Simulation summary

K4ICl7 in P1 | r2SCAN | bulk modulus K 11 GPa
TiSnTaSe6 in P3m1, -1% biaxial strain in the (10-10) plane | rVV10 (remark: without LO-TO splitting) | highest optical phonon frequency at Γ 272 cm⁻¹
Mg2HgP2 in P3m1 | r2SCAN | calculated band-gap energy 0.56 eV
LiAg3TiSe2S2 in Cmm2 | r2SCAN | harmonic mean of the directional hole effective masses 0.636 m_e | highest Γ-point phonon frequency of the simulation cell 356.3 cm⁻¹
Ti4AuInN2 in P-6m2 | r2SCAN | a-axis length 3.057 Å | unit-cell edge length c 13.67 Å | crystallographic density Dx 7.973 g/cc | average distance from each atom to its closest neighbor 2.291 Å
KLaAg2I6 in R3 | PBEsol | calculated minimum direct band gap 1.616 eV
InGa4As5 in I-4m2 | r2SCAN | lowest optical-branch frequency at the BZ center (negative for an imaginary mode) 51.80 cm⁻¹ | mean phonon thermal conductivity κph at a temperature of 300 K 21.32 W m-1 K-1 | κL (⊥ c, 300 K) 24.84 W m-1 K-1 | Tr(κL)/3 at 300 K with zero isotopic mass variance 21.61 W m-1 K-1
Al7P4Sb3 in R3m, on the lattice of Ga7P4Sb3 | HSE06 | calculated minimum direct band gap 1.149 eV
Sr4Au4As3P in Imm2 | r2SCAN (remark: doubtful) | electron effective mass m* 0.33 m_e
CsRbNaIrCl6 in F-43m | PBEsol | transverse acoustic velocity vT in polycrystalline form 1.745 km s⁻¹ | θD^el 195.1 K
Mg2Hg4Se5S in Cm, -0.75% biaxial strain in the (100) plane | ωB97X | calculated minimum direct band gap 5.384 eV
LiBC4As4 in P-43m | B3LYP (remark: without LO-TO splitting) | highest optical phonon frequency at Γ 1337 cm⁻¹
IrRh3 in Cmmm | LDA | volume per atom 13.4 Å^3/atom
Sc3Pd2Ga3Si in P-62m, on the lattice of Sc3Pd2Al3Si | PBEsol | average distance from each atom to its closest neighbor 2.665 Å | avg. NN distance at the Ga site (4 neighbors) 2.613 Å
SrPdMnSiGe in C2 | PET-OMat-S (machine-learned potential) | highest Γ-point phonon frequency of the simulation cell 350.9 cm⁻¹ | mixing energy relative to SrPdMnGe2 and SrPdMnSi2 in the I-4m2 structure 1.165 meV per atom
Hf3CN2 in Immm | HSE06 | electronic density of states near the Fermi level (within about 0.2 eV) 0.208 states/eV per atom